{"formula": "Ag2Cu3Al3", "sg": "R32, no. 155", "xc": "PBEsol", "mean density of states in a window of roughly ±0.2 eV centred on E_F [states/eV per atom]": 0.320}
{"formula": "Mo2C", "sg": "R-3m, no. 166", "xc": "PBEsol", "mean density of states in a window of roughly ±0.2 eV centred on E_F [states/eV per atom]": 0.542, "avg. Fermi velocity v_F [10⁵ m/s]": 5.485, "Drude ħω_p (rms average over x, y and z) [eV]": 6.178, "unscreened plasma energy in the basal plane [eV]": 6.550, "Drude plasma energy ħω_p along the c axis [eV]": 5.359, "ρ_0λ averaged over transport directions [10⁻¹⁶ Ω m²]": 7.869}
{"formula": "TiRhAl2", "sg": "P4/mmm, no. 123", "case": "on the lattice of TiAgAl2", "xc": "OFR2", "mean density of states in a window of roughly ±0.2 eV centred on E_F [states/eV per atom]": 0.658, "avg. Fermi velocity v_F [10⁵ m/s]": 3.689}
{"formula": "MoNi2Al", "sg": "P4/mmm, no. 123", "case": "+1.5% shear strain between [110] and [001]", "xc": "LDA (VWN)+SOC", "mean density of states in a window of roughly ±0.2 eV centred on E_F [states/eV per atom]": 0.773, "avg. Fermi velocity v_F [10⁵ m/s]": 3.824}
{"formula": "In2Al2N3As", "sg": "Pmm2", "xc": "HSE06", "mean density of states in a window of roughly ±0.2 eV centred on E_F [states/eV per atom]": 0.087}
{"formula": "Hf2Pd3Ag", "sg": "P4mm, no. 99", "case": "+0.5% uniaxial strain along [001]", "xc": "PBEsol+SOC", "mean density of states in a window of roughly ±0.2 eV centred on E_F [states/eV per atom]": 0.377}
{"formula": "ordered In0.8Ga0.2Sb", "sg": "R3m, no. 160", "xc": "revTPSS", "mean density of states in a window of roughly ±0.2 eV centred on E_F [states/eV per atom]": 0.043}
{"formula": "TiRhAg", "sg": "C2/c", "xc": "PBEsol", "mean density of states in a window of roughly ±0.2 eV centred on E_F [states/eV per atom]": 0.517, "G_VRH [GPa]": 41.86, "Hill-averaged Young's modulus [GPa]": 116.5, "Poisson's ratio (Hill)": 0.392, "longitudinal wave velocity of the polycrystalline aggregate [km s⁻¹]": 4.987, "v_t (polycrystal) [km s⁻¹]": 2.106}